DFT results

RuFeLaSrO6 [Pc, no. 7] / r2SCAN+U / Ru 4d electron count per atom (filled states) 5.9 / Ru 4d-band center vs. VBM (occupied states) -3.98 eV / O 2p electron count per atom (filled states) 5.0 / O 2p-band center vs. VBM (occupied states) -4.02 eV
MgMn2Se3 [Immm] / r2SCAN / Mn 3d electron count per atom (filled states) 5.3 / Mn 3d-band center vs. VBM (occupied states) -2.98 eV / Se 4p electron count per atom (filled states) 5.2 / Se 4p-band center vs. VBM (occupied states) -2.96 eV